Calculated properties

According to r2SCAN+rVV10, a surface Pt atom (bonded to 9 Pt, and to N of the adsorbate; 0.2 Å above the adsorbate-free surface's top heavy atom) beside reacted SiMe3(NHSiMe3) (split into C5H16NSi2 (on Pt) and CH3 (on Pt)) on adsorbate-free Pt(111) (adsorbate coverage of 0.94 per nm²) (remark: other products may be lower) has a shortest Pt–Pt bond length of 2.79 Å, a max. Pt-Pt bond distance of 2.93 Å and a Pt–N bond length to the adsorbate of 2.18 Å.